cubic cadmium sulfide (F-43m) | HSEsol | theoretical direct gap E_g^dir 2.03 eV | mass per unit volume 4.87 g/cm3 | formation energy with respect to competing phases -411 meV atom⁻¹ [expt.: band gap 2.42 eV (sphalerite, 298 K), density 4.82 g/cm³ (cubic)]
Na6Pt3H10 (Fmmm) | HSE06 | theoretical direct gap E_g^dir 2.68 eV
magnesium azide (Mg(N3)2) (Fd-3m) | HSE06 | theoretical direct gap E_g^dir 5.74 eV
Sm4Fe3TiO12 (P-1) | HSE06 (remark: 4f levels left out) | theoretical direct gap E_g^dir 1.78 eV